Task: estimate the PBEsol on HSE06 geometries result for Zr on Hf's site next to a vacancy of O in monoclinic HfO2 (space group P21/c) (charge +1, spin 1/2, on the O site with 3 Hf at a mean 2.08 Å, about C1 symmetry, nucleus: O with 4 Hf at 2.11 to 2.31 Å, 4.39 Å from the atom with the most spin).
Answer: ¹⁷O isotropic hyperfine coupling constant -10.5 MHz, anisotropic ¹⁷O hyperfine coupling constant b (A∥ = a + 2b) -3.78 MHz, ¹⁷O NQCC -0.74 MHz and Voronoi atomic spin population ρ 0.063 electrons

Q: What does r2SCAN on HSE06 geometries give for a pair made of a tantalum-on-hafnium substitution and a scandium-on-hafnium substitution in ordered Hf<sub>0.5</sub>Zr<sub>0.5</sub>O<sub>2</sub> (space group Pc, #7) (polar orthorhombic phase, Hf and Zr in alternate (001) planes, charge -1, spin 1/2, about C1 symmetry, nucleus: O with 2 Zr at 2.13 to 2.20 Å, 1 Sc at 2.15 Å and 1 Ta at 2.20 Å, 2.2 Å from the atom with the most spin) (remark: in a test radical the isotropic part was over 25% off the all-electron value)?
A: The ¹⁷O isotropic hyperfine coupling constant is -2.82 MHz and the anisotropic ¹⁷O hyperfine coupling constant b (A∥ = a + 2b) is -3.37 MHz.

Task: estimate the DD-PBE0 on HSE06 geometries result for a pair made of lithium at an interstitial site and a zirconium-on-silicon substitution in α-quartz silica (charge 0, spin 1/2, about C2 symmetry, nucleus: O with 2 Si at 1.62 Å, 3.51 Å from the atom with the most spin, mean of 2 alike).
Answer: ¹⁷O isotropic hyperfine coupling constant -0.95 MHz, anisotropic ¹⁷O hyperfine coupling constant b (A∥ = a + 2b) -0.39 MHz, ¹⁷O NQCC -5.54 MHz and Voronoi atomic spin population ρ 0.005 electrons

Q: What does PBEsol on HSE06 geometries give for a bismuth-on-hafnium substitution in zircon-type hafnium silicate (charge 0, spin 1/2, about D2d symmetry, nucleus: O with 1 Si at 1.63 Å, 1 Hf at 2.12 Å and 1 Bi at 2.35 Å, 2.35 Å from the atom with the most spin, mean of 4 alike)?
A: The ¹⁷O isotropic hyperfine coupling constant is -8.58 MHz, the anisotropic ¹⁷O hyperfine coupling constant b (A∥ = a + 2b) is -9.87 MHz, the ¹⁷O NQCC is 3.00 MHz and the Voronoi atomic spin population ρ is 0.061 electrons.

Task: estimate the PBEsol on HSE06 geometries result for Co on La's site in hexagonal La2O3 (space group P-3m1) (charge +1, spin 5/2, about C3v symmetry, nucleus: O with 1 Co at 1.84 Å and 3 La at 2.40 Å, 1.84 Å from the atom with the most spin).
Answer: ¹⁷O isotropic hyperfine coupling constant -11.0 MHz, anisotropic ¹⁷O hyperfine coupling constant b (A∥ = a + 2b) -3.76 MHz, ¹⁷O NQCC -2.87 MHz and Voronoi atomic spin population ρ 0.353 electrons

Q: What does DD-PBE0 on HSE06 geometries give for a pair made of a lanthanum-on-aluminum substitution and a carbon-on-aluminum substitution in corundum (alumina) (charge -2, spin 1/2, about C1 symmetry, nucleus: O with 3 Al at 1.77 to 1.83 Å, 2.43 Å from the atom with the most spin)?
A: The ¹⁷O isotropic hyperfine coupling constant is -50.5 MHz, the anisotropic ¹⁷O hyperfine coupling constant b (A∥ = a + 2b) is -9.19 MHz, the ¹⁷O NQCC is 3.59 MHz and the Voronoi atomic spin population ρ is 0.056 electrons.

Q: What does DD-PBE0 on HSE06 geometries give for Be on In's site in bixbyite In2O3 (space group Ia-3) (charge 0, spin 1/2, on the In site with 6 O at a mean 2.19 Å, about C1 symmetry, nucleus: O with 4 In at 2.16 to 2.28 Å, 2.62 Å from the atom with the most spin) (remark: a lower, rearranged state exists)?
A: The ¹⁷O isotropic hyperfine coupling constant is -14.7 MHz, the anisotropic ¹⁷O hyperfine coupling constant b (A∥ = a + 2b) is -16.4 MHz, the ¹⁷O NQCC is -1.16 MHz and the Voronoi atomic spin population ρ is 0.092 electrons.

Q: What does DD-PBE0 on HSE06 geometries give for Sc on Zr's site next to a vacancy of O in monoclinic ZrO2 (space group P21/c) (charge 0, spin 1/2, on the O site with 3 Zr at a mean 2.09 Å, about C1 symmetry, nucleus: O with 2 Zr at 2.03 to 2.06 Å and 1 Sc at 2.13 Å, 3.62 Å from the atom with the most spin)?
A: The ¹⁷O isotropic hyperfine coupling constant is -8.87 MHz, the anisotropic ¹⁷O hyperfine coupling constant b (A∥ = a + 2b) is -2.18 MHz, the ¹⁷O NQCC is 0.81 MHz and the Voronoi atomic spin population ρ is 0.033 electrons.

Task: estimate the PBEsol on HSE06 geometries result for Fe on Ge's site in rutile GeO2 (space group P42/mnm) (charge -1, spin 5/2, about D2h symmetry, nucleus: O with 3 Ge at 1.87 to 1.90 Å, 4.44 Å from the atom with the most spin, mean of 8 alike).
Answer: ¹⁷O isotropic hyperfine coupling constant -0.52 MHz, anisotropic ¹⁷O hyperfine coupling constant b (A∥ = a + 2b) -0.30 MHz, ¹⁷O NQCC 7.84 MHz and Voronoi atomic spin population ρ 0.006 electrons

Q: What does DD-PBE0 on HSE06 geometries give for a technetium-on-zinc substitution in wurtzite zinc oxide (charge +1, spin 2, about Cs symmetry, nucleus: O with 3 Zn at 1.95 to 1.98 Å and 1 Tc at 2.19 Å, 2.19 Å from the atom with the most spin)?
A: The ¹⁷O isotropic hyperfine coupling constant is -21.1 MHz, the anisotropic ¹⁷O hyperfine coupling constant b (A∥ = a + 2b) is -2.22 MHz, the ¹⁷O NQCC is -0.91 MHz and the Voronoi atomic spin population ρ is 0.159 electrons.

Task: estimate the PBEsol on HSE06 geometries result for a pair made of a sodium-on-magnesium substitution and a gallium-on-magnesium substitution in rock salt magnesium oxide (charge -1, spin 1/2, about C2v symmetry, nucleus: O with 4 Mg at 2.02 to 2.12 Å, 1 Ga at 2.09 Å and 1 Na at 2.23 Å, 2.09 Å from the atom with the most spin, mean of 2 alike) (remark: this charge is never the stable one).
Answer: ¹⁷O isotropic hyperfine coupling constant -103 MHz, anisotropic ¹⁷O hyperfine coupling constant b (A∥ = a + 2b) -9.41 MHz, ¹⁷O NQCC -2.57 MHz and Voronoi atomic spin population ρ 0.068 electrons

Q: What does DFT-HSE06 give for vanadium (V, which isn't a vacancy) on Ga's site in β-Ga2O3 (space group C2/m) (charge +1, spin 1/2, on the Ga site with 6 O at a mean 2.00 Å, about Cs symmetry, nucleus: O with 2 Ga at 1.87 to 2.01 Å and 1 V at 1.88 Å, 1.88 Å from the atom with the most spin, mean of 2 alike)?
A: The ¹⁷O isotropic hyperfine coupling constant is 5.39 MHz, the anisotropic ¹⁷O hyperfine coupling constant b (A∥ = a + 2b) is -5.09 MHz, the ¹⁷O NQCC is 3.01 MHz, the EFG asymmetry parameter η is 0.72, the Voronoi atomic spin population ρ is 0.004 electrons and the l = 0 projected spin population in the atom's PAW sphere is -0.001 electrons.

Q: What does DD-PBE0 on HSE06 geometries give for a pair made of a germanium-on-yttrium substitution and a calcium-on-yttrium substitution in C-type yttrium oxide (charge +1, spin 1/2, on the Y site with 6 O at a mean 2.28 Å and the Y site with 6 O at a mean 2.28 Å, about C1 symmetry, nucleus: O with 1 Ge at 1.81 Å and 3 Y at 2.46 to 2.68 Å, 2.76 Å from the atom with the most spin)?
A: The ¹⁷O isotropic hyperfine coupling constant is -7.24 MHz, the anisotropic ¹⁷O hyperfine coupling constant b (A∥ = a + 2b) is -8.84 MHz, the ¹⁷O NQCC is -6.44 MHz and the Voronoi atomic spin population ρ is 0.047 electrons.

Task: estimate the DD-PBE0 on HSE06 geometries result for a bismuth-on-silicon substitution in sinoite (disilicon dinitride oxide) (charge -2, spin 1/2, about C1 symmetry, nucleus: O with 1 Si at 1.60 Å and 1 Bi at 2.08 Å, 2.08 Å from the atom with the most spin) (remark: this charge is never the stable one).
Answer: ¹⁷O isotropic hyperfine coupling constant 0.19 MHz, anisotropic ¹⁷O hyperfine coupling constant b (A∥ = a + 2b) -5.85 MHz, ¹⁷O NQCC 4.03 MHz and Voronoi atomic spin population ρ 0.034 electrons